1. baddeleyite-type hafnium oxide, C_O–Si_Hf: PBE0 metastable (1+/2+) defect level above the top of the valence band 3.82 eV
2. cubic cadmium telluride, F_Te–V_Cd: hybrid DFT (HSE06) metastable (0/1+) defect level above the top of the valence band 0.48 eV, metastable (0/1+) defect level below the bottom of the conduction band 1.03 eV, metastable (1-/0) defect level above the top of the valence band 0.19 eV, metastable (1-/0) defect level below the bottom of the conduction band 1.32 eV
3. cubic yttrium oxide in Ia3̄, #206, Zr_Y–V_Y: hybrid DFT (HSE06) metastable (1-/0) defect level above the top of the valence band 1.41 eV, metastable (1-/0) defect level below the bottom of the conduction band 4.25 eV, metastable (2-/1-) defect level above the top of the valence band 1.38 eV, metastable (2-/1-) defect level below the bottom of the conduction band 4.28 eV
4. monoclinic zirconia in P2₁/c, #14, Sc_Zr–Fᵢ: hybrid DFT (HSE06) (remark: Sc_Zr–F_i can rearrange into a lower defect) metastable (2-/1-) defect level above the top of the valence band 1.46 eV, metastable (2-/1-) defect level below the bottom of the conduction band 3.75 eV
5. α-quartz silica in P3₂21, #154, Al_Si–Naᵢ: DFT (r2SCAN) (remark: the host may rearrange around Al_Si–Na_i(-2); some electrons of Al_Si–Na_i(-2) may be the host's own) metastable (2-/1-) defect level above the top of the valence band 5.77 eV
6. zincblende gallium phosphide, N_P–S_P: DFT (r2SCAN) metastable (0/1+) defect level above the top of the valence band 1.60 eV
7. InGaZnO4 in P2/m, Sn on Ga's site next to a vacancy of In, an ordered alloy: DFT (r2SCAN) (remark: the host may rearrange around Sn_Ga–v_In(+1); Sn_Ga–v_In(0) can rearrange into a lower defect; Sn_Ga–v_In can rearrange into a lower defect) metastable (0/1+) defect level above the top of the valence band -0.21 eV
8. rutile TiO2 in P42/mnm, Ti vacancy: DFT (r2SCAN) (remark: sensitive to the host's soft mode) metastable (2-/1-) defect level above the top of the valence band 0.56 eV, metastable (3-/2-) defect level above the top of the valence band 0.38 eV, metastable (4-/3-) defect level above the top of the valence band -0.36 eV
9. beta-silicon nitride, C_Si defect: DFT (r2SCAN) (remark: C_Si(-4) can rearrange into a lower defect; some electrons of C_Si(-4) may be the host's own; C_Si(-4) may not be converged) metastable (4-/3-) defect level above the top of the valence band 4.77 eV
10. sphalerite zinc telluride, N_Te–V_Te: DFT (r2SCAN) (remark: N_Te–v_Te can rearrange into a lower defect) metastable (0/1+) defect level above the top of the valence band 1.48 eV
11. zircon-type hafnium silicate, V_Hf defect: PBE0 (remark: v_Hf(-4) may not be converged) metastable (4-/3-) defect level above the top of the valence band 2.35 eV
12. wurtzite aluminum nitride in P6₃mc, #186, Ge_Al–V_N: hybrid DFT (HSE06) metastable (1-/0) defect level above the top of the valence band 4.73 eV, metastable (1-/0) defect level below the bottom of the conduction band 0.87 eV, metastable (2-/1-) defect level above the top of the valence band 4.72 eV, metastable (2-/1-) defect level below the bottom of the conduction band 0.88 eV